| Formula | Symmetry | System | Theory | Remark | Result | lab value |
|---|---|---|---|---|---|---|
| hexagonal intermetallic Ni3In2Bi | P6/mmm, no. 191 | - | r2SCAN meta-GGA | - | lowest optical phonon at the zone centre (negative if imaginary) 36.36 cm⁻¹ | - |
| rhombohedral yttrium nickelate | R-3c, no. 167 | on the lattice of LaNiO3 | MS1 | - | calculated band gap 0.00 eV | - |
| trigonal zinc oxide | P3m1, no. 156 | - | DD-r2SCANH | - | calculated band gap 3.21 eV | ZnO (P63mc): band gap = 3.2 eV (bulk) |
| tetragonal intermetallic Pt2CuAl | P4/mmm, no. 123 | - | r2SCAN meta-GGA | - | energy of formation -0.75 eV per atom | - |
| rhombohedral In4Al3NP6 | R3m, no. 160 | - | DFT (PBEsol) | without LO-TO splitting | top optical phonon 513 cm⁻¹ | - |
| MgGeN2 | R-3m | -1% biaxial strain in the (10-10) plane | PET-OMat-S+D3(BJ) (machine-learned potential) | - | volume 9.3 Å³ per atom | - |
| hexagonal intermetallic ZrAuZn4 | P6/mmm, no. 191 | +0.8% biaxial strain in the (11-20) plane | DFT (PBEsol) | - | density of states within about 0.2 eV of the Fermi level 0.404 states/eV per atom; energy relative to the unstrained cell 1.428 meV/atom; mean in-plane stress, positive in tension 1.723 GPa | - |
| tetragonal Cd2GeSiAs4 | I-4, no. 82 | - | r2SCAN meta-GGA | without LO-TO splitting | top optical phonon 376 cm⁻¹ | - |
| hexagonal Hf4InGaC2 (hafnium indium gallium carbide) | P-6m2, no. 187 | - | r2SCAN+D3(BJ) | - | density of states within about 0.2 eV of the Fermi level 0.254 states/eV per atom | - |
| cubic intermetallic BaSrCuAg | F-43m, no. 216 | - | DFT (PBEsol) | - | bulk modulus 31 GPa | - |
| orthorhombic ordered Ga0.75Al0.25Sb | Amm2, no. 38 | +1.2% uniaxial strain along [001] | SOGGA | - | calculated band gap 0.21 eV | - |
| orthorhombic Ag2HgSiS2Se2 | Fmm2, no. 42 | - | DFT (PBEsol) | - | bulk modulus 61 GPa | - |